| compound | space group | case | method | result |
|---|---|---|---|---|
| RuNiCu₃ | #107 | - | MACE-MPA-0 (machine-learned potential) | ΔE_f 0.16 eV per atom |
| SiTe₂ (silicon ditelluride) | - | neutral Si-on-Te antisite defect in a sheet, 36-atom cell, Te-rich | PET-MAD-S 1.6 (machine-learned potential) | energy of formation 0.28 eV |
| C54-titanium disilicide | - | neutral Ti-on-Si antisite defect, 36-atom cell, Si-rich | DFT (PBEsol) | energy of formation 3.15 eV |
| Zn4Sn2SiGeN8 | P1 | - | PET-MAD-S 1.6 (machine-learned potential) | Voigt–Reuss–Hill shear modulus 87.40 GPa; aggregate Young's modulus Y (VRH) 223.0 GPa; Γ-point frequency of the computational cell's topmost phonon branch 802.0 cm-1; enthalpy of mixing ΔH_mix from the Pc end members Zn₂SnSiN₄ and Zn₂SnGeN₄ 2.181 meV/atom; polycrystalline Poisson's ratio ν (Hill average) 0.276; longitudinal acoustic velocity (polycrystalline average) 6.797 km/s |